GaNb4C3 (P63/mmc, no. 194) by DFT (LDA) -> DOS within ~0.4 eV of EF 0.315 states/eV per atom
CoFeSi (Pnma, no. 62), at 7.5 GPa by DFT-HSE06 (remark: doubtful: the cells may be in different spin or electronic states, so their differences needn't come from the stated change) -> DOS within ~0.4 eV of EF 0.310 states/eV per atom, degree of spin polarisation around EF -25.79 %, largest single-site spin moment (m_max) 2.592 μ_B
ordered Hf0.25Zr0.25Ti1.5Mn (I4/mmm, no. 139), at 20 GPa by DFT-PBEsol (remark: doubtful: the average over energy may be far from the value at the Fermi level itself, and can even change the other way) -> DOS within ~0.4 eV of EF 1.093 states/eV per atom
BiSn2Ag6Ni3 (P3m1, no. 156) by DFT-r2SCAN -> DOS within ~0.4 eV of EF 0.414 states/eV per atom